First-principles data

According to HSE06 ΔSCF on r2SCAN+rVV10 geometries, a surface Hf atom (bonded to 3 O and 4 F, and to O of the adsorbate; 2.1 Å below the adsorbate-free surface's top heavy atom) beside intact adsorbed EtCOOH on fluorinated (-111) surface of monoclinic HfO2 with 18.3 F atoms per nm² (coverage 0.76 × 10¹⁴ cm⁻²) (remark: its lab check passed, but had no case like this; the surface is metastable, as it has a lower form; its calibration, in a metal, may not carry over; a bond of the surface opens; less sure for a transition metal in a compound) has a Hf 4f7/2 binding energy (referenced to the vacuum level of the adsorbate-free surface, calibrated to one measured line) of 25.01 eV.